Calculated properties

With HSE06, we obtain for the neutral Ca self-interstitial (Caᵢ) in trigonal CaPt₆B₂ [P3̄1m] (27-atom supercell) an average DOS within approximately ±0.4 eV of the Fermi level of 0.245 states/eV per atom.
With PBEsol, we obtain for the neutral Sr self-interstitial (Srᵢ) in monoclinic SrCu₁₂ [C2/m] (26-atom supercell) an average DOS within approximately ±0.4 eV of the Fermi level of 0.344 states/eV per atom.
With r2SCAN, we obtain for a neutral Ge vacancy (site 2 of 7) in Ge13C [I-4m2] (28-atom cell) an average DOS within approximately ±0.4 eV of the Fermi level of 0.168 states/eV per atom.
Calculations on tetragonal Zr₂MnPt₉ [P4/mmm] with r2SCAN+rVV10 yield an average DOS within approximately ±0.4 eV of the Fermi level of 0.506 states/eV per atom, a degree of spin polarisation around E_F of 11.39 % and a largest single-site spin moment (m_max) of 4.295 μ_B.
Calculations on a neutral S monovacancy (V_S) in rhombohedral Sc₂SbS [R3m] (28-atom supercell) with r2SCAN yield an average DOS within approximately ±0.4 eV of the Fermi level of 0.587 states/eV per atom.
With r2SCAN, we obtain for DyCuSb2 [P4/nmm] an average DOS within approximately ±0.4 eV of the Fermi level of 0.658 states/eV per atom, a degree of spin polarisation around E_F of -53.21 % and a largest single-site spin moment (m_max) of 4.713 μ_B.
Calculations on hexagonal CaNi₅ [P6/mmm] with HSE06 yield an average DOS within approximately ±0.4 eV of the Fermi level of 0.447 states/eV per atom, a degree of spin polarisation around E_F of -50.53 % and a largest single-site spin moment (m_max) of 0.719 μ_B.
With HSE12, we obtain for Nb5Ge3 [Fmmm] an average DOS within approximately ±0.4 eV of the Fermi level of 0.310 states/eV per atom.
Calculations on tetragonal Pd₂AgSe₄ [I4₁/amd] with r2SCAN yield an average DOS within approximately ±0.4 eV of the Fermi level of 0.477 states/eV per atom.
With AM05, we obtain for 211 MAX phase vanadium aluminum carbide an average DOS within approximately ±0.4 eV of the Fermi level of 0.545 states/eV per atom.
With PBEsol, we obtain for a Si substitutional on Ga (Si_Ga) (10-fold site) in rhombohedral ScIr₂Ga₄ [R3̄m] (site fraction 1/16) an average DOS within approximately ±0.4 eV of the Fermi level of 0.427 states/eV per atom.
Calculations on neutral antisite Li on the Ru sublattice (Li_Ru) in monoclinic LiCa₂RuO₆ [P2₁/c] (40-atom supercell) with MGGAC yield an average DOS within approximately ±0.4 eV of the Fermi level of 0.325 states/eV per atom, a degree of spin polarisation around E_F of 25.07 %, a net spin magnetic moment per cell of 0.993 μ_B and a largest single-site spin moment (m_max) of 0.684 μ_B.
Calculations on Ba3Ir4Ge16 [Fmmm] with PBEsol yield an average DOS within approximately ±0.4 eV of the Fermi level of 0.440 states/eV per atom.
With r2SCAN+rVV10, we obtain for tetragonal Ta₄Ir₅ [I4/mmm] an average DOS within approximately ±0.4 eV of the Fermi level of 0.589 states/eV per atom.
Calculations on a neutral Fe monovacancy (V_Fe) in trigonal Ba₃ScFe₂O₉ [P3̄m1] (30-atom supercell) with PBEsol yield an average DOS within approximately ±0.4 eV of the Fermi level of 0.475 states/eV per atom, a degree of spin polarisation around E_F of -36.03 %, a net spin magnetic moment per cell of 11.99 μ_B and a largest single-site spin moment (m_max) of 2.119 μ_B.
With optB88-vdW, we obtain for hexagonal YPtPdIn [P6₃mc] an average DOS within approximately ±0.4 eV of the Fermi level of 0.530 states/eV per atom.